(11-25) twin boundary of MoP with the WC structure
functional: LAK + Landauer transport
remark: the same calculation in r2SCAN missed its lab check on pure metals' clean boundaries
resistance–area product (RA): 1.89 fΩ m²
1 − T̄ (T̄ = mean electron transmission probability): 57.4 %
areal Landauer conductance: 0.3041 ×10¹⁵ S/m²

a free-standing (111) film of 5 cation layers cut from polar orthorhombic (Pca21) Hf0.5Zr0.5O2, polar axis c, Hf and Zr in alternate planes, with 1 × (3 O replaced by 2 N) on each face per 45 Å² cell
functional: r²SCAN+rVV10
remark: not checked against measurements
vertical distance from cation layer 1 to cation layer 2, counted from the surface with positive bound charge: 2.850 Å
vertical distance from cation layer 2 to cation layer 3, counted from the surface with positive bound charge: 2.997 Å
vertical distance from cation layer 3 to cation layer 4, counted from the surface with positive bound charge: 2.976 Å
vertical distance from cation layer 4 to cation layer 5, counted from the surface with positive bound charge: 2.864 Å

orthorhombic (Pca2_1) Hf0.5Zr0.5O2(001) ferroelectric capacitor with Mo(110) electrodes at zero bias, 8 cation planes thick, ordered alloy, bcc Mo strained to fit the film, abrupt single-domain model, polarization counted from cubic fluorite, with 1/2 O removed and 1/2 N added for each outermost cation at its top interface, polarized away from the top interface, at the interface that the polarization points away from
functional: r²SCAN+rVV10
remark: not checked against measurements
distance between the film's outermost cation plane and the first electrode plane: 2.80 Å
Δz_buckling (first electrode layer): 0.17 Å
net charge of the nearer electrode half by Bader partitioning, normalised to interface area: 4.15 e/nm²
average atoms-in-molecules (AIM) charge q(N) of the film's outermost nitrogen: -1.48 e
average atoms-in-molecules (AIM) charge q(O) of the film's outermost oxygen: -1.24 e
max. height of film N above the film's terminating cation layer: 1.55 Å

Mo(110) with half a monolayer of O adsorbed at three-fold hollows in a (2×1) pattern, C atom (bonded to 2 H and 2 C; 1.7 Å above the adsorbate-free surface's top heavy atom) of intact adsorbed 3-hexyne, adsorbed at an areal density of 0.89/nm²
functional: r²SCAN+rVV10
remark: a bond of the surface opens
d_C-H: 1.10 Å
shortest C-C bond distance: 1.52 Å
C-C bond length (max): 1.53 Å

the gas-phase dissociative ionization e⁻ + CFClI2 → CClI2 + F⁺ + 2 e⁻
functional: PBE0-D3(BJ)//ωB97X-D3(BJ)
thermochemical threshold at 0 K: 21.59 eV

zinc blende GaN with Sr on 8.33% of the cation sites and Sn on 8.33% of the cation sites, stress-free, one quasi-random Ga40Sr4Sn4N48 cell
functional: LDA
remark: the same calculation in HSE06 missed its lab check
calculated energy gap (counting any defect levels): 0.85 eV

gas-phase dissociation BF3(PMe3) → BF2(PMe3) + F
functional: PBE0-D3(BJ)//ωB97X-D3(BJ)
remark: not checked against measurements
dissociation energy at 0 K: 6.69 eV

gas-phase elimination of atomic hydrogen from SnH2Cl2⁺ yielding SnHCl2⁺
functional: ωB97M-V//ωB97X-D3(BJ)
remark: not checked against measurements
dissociation energy D_0: 0.58 eV